Computed values

[scalar-relativistic r2SCAN] isolated system of one neutral boron atom and one neutral rhenium atom, most stable electronic state found: energy of the second-lowest electron configuration found relative to the lowest at r = 0.7 Å = 0.51 eV, energy of the second-lowest electron configuration found relative to the lowest at r = 0.8 Å = 0.06 eV, energy of the second-lowest electron configuration found relative to the lowest at r = 0.9 Å = 0.56 eV, energy of the second-lowest electron configuration found relative to the lowest at r = 1 Å = 0.12 eV, energy of the second-lowest electron configuration found relative to the lowest at r = 1.1 Å = 0.58 eV, energy of the second-lowest electron configuration found relative to the lowest at r = 1.3 Å = 0.89 eV